Computed values

r2SCAN+U run on CoVO₃ (space group P-1) finished: formation energy = -2.00 eV/atom
r²SCAN run on hexagonal Na3Sb (space group P63/mmc) finished: formation energy = -0.58 eV/atom [lab value: formation enthalpy -197.6 kJ/mol]
PBE run on Be₂(H₂PO₂)₃(OH) (space group C2) finished: formation energy = -1.37 eV/atom
r²SCAN run on Ni₅O₄(AsO₄)₂ (space group C2/m) finished: formation energy = -1.15 eV/atom
r²SCAN run on WRePt₂ (space group Cmcm) finished: formation energy = -0.21 eV/atom
r2SCAN+rVV10 run on CsClO₄·H₂O (space group C2) finished: formation energy = -0.86 eV/atom
r2SCAN+U run on LiCuCrF₆ (space group C2) finished: formation energy = -2.67 eV/atom
r²SCAN run on RbCdIn2P3 (space group P63/mmc) finished: formation energy = -0.38 eV/atom
HSEsol run on TlCl₂ (space group I4₁/a) finished: formation energy = -0.89 eV/atom
r2SCAN+U run on RuVO₂F₆ (space group P1) finished: formation energy = -2.20 eV/atom
PBE run on LiZn2ReN4 (space group Pmn21) finished: formation energy = -0.24 eV/atom
r2SCAN+rVV10 run on CsCo2Te2 (space group I4/mmm) finished: formation energy = -0.38 eV/atom